Calculated properties

According to ωB97X-D3(BJ), gaseous Ti(allyl)Cl3⁻ (doublet, anion of: (allyl)trichlorotitanium) has a length of the shortest bond between central Ti and ligand C of 2.292 angstrom, a longest Ti–C distance from the central atom to a ligand of 2.302 angstrom, a length of the shortest bond between central Ti and ligand Cl of 2.317 angstrom, a longest Ti–Cl distance from the central atom to a ligand of 2.334 angstrom, a narrowest Cl–Ti–Cl angle of 104 degrees and a largest chlorine–titanium–chlorine bond angle of 108 degrees. At the PBE0-D3(BJ) level, gaseous TiCp2F2 shows a shortest centre–ligand Ti–C bond length of 2.379 angstrom, a maximum Ti-C distance between the central atom and its ligands of 2.415 angstrom, a r(Ti-F) between the central atom and the ligand of 1.818 angstrom, an IAO partial charge of the central Ti atom of 1.49 e and a Bader charge of the central Ti atom of 2.10 e. According to ωB97X-D3(BJ), gaseous TiCp2Me2⁻ (doublet, anion of: bis(cyclopentadienyl)dimethyltitanium) has a length of the shortest bond between central Ti and ligand C of 2.225 angstrom, a longest Ti–C distance from the central atom to a ligand of 2.452 angstrom, a ∠C–Ti–C of 85 degrees, a smallest C–Ti–Cp(centroid) angle of 107 degrees, a ∠(C–Ti–Cp)_max of 108 degrees and a ∠Cp–Ti–Cp of 133 degrees. According to ωB97X-D3(BJ), gaseous TiCp2Cl (name: chlorobis(cyclopentadienyl)titanium) has a length of the shortest bond between central Ti and ligand C of 2.340 angstrom, a longest Ti–C distance from the central atom to a ligand of 2.363 angstrom, a Ti-Cl internuclear distance of 2.319 angstrom, an angle at Ti between Cl and the center of the Cp ring of 111 degrees and a ∠Cp–Ti–Cp of 138 degrees. At the PBE0-D3(BJ) level, gaseous TiEt3 shows a shortest centre–ligand Ti–C bond length of 2.079 angstrom, a maximum Ti-C distance between the central atom and its ligands of 2.090 angstrom, an IAO partial charge of the central Ti atom of 1.17 e and a Bader charge of the central Ti atom of 1.61 e. According to PBE0-D3(BJ), gaseous TiCpH3 has a shortest centre–ligand Ti–C bond length of 2.326 angstrom, a maximum Ti-C distance between the central atom and its ligands of 2.338 angstrom, a r(Ti-H) between the central atom and the ligand of 1.710 angstrom, an IAO partial charge of the central Ti atom of 1.15 e and a Bader charge of the central Ti atom of 1.84 e. At the ωB97X-D3(BJ) level, gaseous Ti(MeCp)Br3⁺ (doublet, cation of: tribromo(methylcyclopentadienyl)titanium) shows a length of the shortest bond between central Ti and ligand C of 2.397 angstrom, a longest Ti–C distance from the central atom to a ligand of 2.449 angstrom, a titanium–bromine distance (centre to ligand) of 2.299 angstrom, a narrowest Br–Ti–Br angle of 104 degrees, a largest bromine–titanium–bromine bond angle of 107 degrees and a smallest Br-Ti-MeCp angle of 107 degrees. According to ωB97X-D3(BJ), gaseous Ti(C5Me5)(OMe)3 (name: trimethoxo(pentamethylcyclopentadienyl)titanium) has a length of the shortest bond between central Ti and ligand C of 2.335 angstrom, a longest Ti–C distance from the central atom to a ligand of 2.380 angstrom, a length of the shortest bond between central Ti and ligand O of 1.796 angstrom, a longest Ti–O distance from the central atom to a ligand of 1.846 angstrom, a smallest C5Me5-Ti-O angle of 110 degrees and a largest C5Me5-Ti-O angle of 119 degrees. At the ωB97X-D3(BJ) level, gaseous TiCp(OH)3⁺ (doublet, cation of: (cyclopentadienyl)trihydroxotitanium) shows a length of the shortest bond between central Ti and ligand C of 2.384 angstrom, a longest Ti–C distance from the central atom to a ligand of 2.839 angstrom, a length of the shortest bond between central Ti and ligand O of 1.750 angstrom, a longest Ti–O distance from the central atom to a ligand of 1.760 angstrom, a θ$_{min}$(Cp–Ti–O) of 101 degrees and a largest cyclopentadienyl–Ti–O angle of 125 degrees. According to PBE0-D3(BJ), gaseous TiCp2(OMe)2 has a shortest centre–ligand Ti–C bond length of 2.417 angstrom, a maximum Ti-C distance between the central atom and its ligands of 2.430 angstrom, a r(Ti-O) between the central atom and the ligand of 1.861 angstrom, an IAO partial charge of the central Ti atom of 1.38 e and a Bader charge of the central Ti atom of 2.05 e. At the ωB97X-D3(BJ) level, gaseous TiCp(NMe2)⁺ (doublet, rearranged, cation of: (cyclopentadienyl)(dimethylamido)titanium) shows a Ti-C distance (min.) of 2.267 angstrom and a Ti-N internuclear distance of 1.838 angstrom. According to PBE0-D3(BJ), gaseous Ti(MeCp)F3 has a shortest centre–ligand Ti–C bond length of 2.347 angstrom, a maximum Ti-C distance between the central atom and its ligands of 2.388 angstrom, a r(Ti-F) between the central atom and the ligand of 1.771 angstrom, an IAO partial charge of the central Ti atom of 1.65 e and a Bader charge of the central Ti atom of 2.29 e. At the ωB97X-D3(BJ) level, gaseous TiCp(NH2)3⁺ (doublet, rearranged, cation of: triamido(cyclopentadienyl)titanium) shows a Ti-C distance (min.) of 2.459 angstrom and a Ti-N distance (min.) of 1.878 angstrom. According to ωB97X-D3(BJ), gaseous Ti(C5Me5)(OMe) (name: methoxo(pentamethylcyclopentadienyl)titanium) has a length of the shortest bond between central Ti and ligand C of 2.319 angstrom, a longest Ti–C distance from the central atom to a ligand of 2.379 angstrom, a Ti-O internuclear distance of 1.836 angstrom and a C5Me5-Ti-O angle of 179 degrees. According to PBE0-D3(BJ), gaseous TiCp(NH2)3 has a shortest centre–ligand Ti–C bond length of 2.345 angstrom, a maximum Ti-C distance between the central atom and its ligands of 2.419 angstrom, a r(Ti-N) between the central atom and the ligand of 1.907 angstrom, an IAO partial charge of the central Ti atom of 1.35 e and a Bader charge of the central Ti atom of 2.09 e. According to ωB97X-D3(BJ), gaseous Ti(C5Me5)(OMe)⁺ (doublet, cation of: methoxo(pentamethylcyclopentadienyl)titanium) has a length of the shortest bond between central Ti and ligand C of 2.246 angstrom, a longest Ti–C distance from the central atom to a ligand of 2.319 angstrom, a Ti-O internuclear distance of 1.771 angstrom and a C5Me5-Ti-O angle of 167 degrees. According to ωB97X-D3(BJ), gaseous Ti(MeCp)I3 (name: triiodo(methylcyclopentadienyl)titanium) has a length of the shortest bond between central Ti and ligand C of 2.311 angstrom, a longest Ti–C distance from the central atom to a ligand of 2.327 angstrom, a titanium–iodine distance (centre to ligand) of 2.551 angstrom, a narrowest I–Ti–I angle of 102 degrees, a largest iodine–titanium–iodine bond angle of 103 degrees and a I-Ti-MeCp angle of 116 degrees. At the PBE0-D3(BJ) level, gaseous Ti(C5Me5)(NMe2)3 shows a shortest centre–ligand Ti–C bond length of 2.387 angstrom, a maximum Ti-C distance between the central atom and its ligands of 2.459 angstrom, a r(Ti-N) between the central atom and the ligand of 1.924 angstrom, an IAO partial charge of the central Ti atom of 1.30 e and a Bader charge of the central Ti atom of 2.04 e. According to ωB97X-D3(BJ), gaseous TiCpCl2⁺ (singlet, cation of: dichloro(cyclopentadienyl)titanium) has a length of the shortest bond between central Ti and ligand C of 2.274 angstrom, a longest Ti–C distance from the central atom to a ligand of 2.307 angstrom, a titanium–chlorine distance (centre to ligand) of 2.144 angstrom, a ∠Cl–Ti–Cl of 116 degrees and an angle at Ti between Cl and the center of the Cp ring of 122 degrees. According to ωB97X-D3(BJ), gaseous TiCpF (name: (cyclopentadienyl)fluorotitanium) has a length of the shortest bond between central Ti and ligand C of 2.326 angstrom, a longest Ti–C distance from the central atom to a ligand of 2.389 angstrom, a Ti-F internuclear distance of 1.849 angstrom and a Cp(centroid)–Ti–F of 176 degrees. At the PBE0-D3(BJ) level, gaseous Ti(C5Me5)H(OMe)2 shows a shortest centre–ligand Ti–C bond length of 2.336 angstrom, a maximum Ti-C distance between the central atom and its ligands of 2.362 angstrom, a r(Ti-H) between the central atom and the ligand of 1.693 angstrom, a r(Ti-O) between the central atom and the ligand of 1.788 angstrom, an IAO partial charge of the central Ti atom of 1.23 e and a Bader charge of the central Ti atom of 2.02 e. According to PBE0-D3(BJ), gaseous Ti(C5Me5)(OH)3 has a shortest centre–ligand Ti–C bond length of 2.353 angstrom, a maximum Ti-C distance between the central atom and its ligands of 2.373 angstrom, a shortest centre–ligand Ti–O bond length of 1.819 angstrom, a maximum Ti-O distance between the central atom and its ligands of 1.854 angstrom, an IAO partial charge of the central Ti atom of 1.47 e and a Bader charge of the central Ti atom of 2.19 e.